Calculated properties

Crystal  Symmetry  Theory  Remark  top zone-centre optical mode [1/cm]
BaCaAu₂Ag₂  P3̄m1  GGA-PBEsol  without LO-TO splitting  180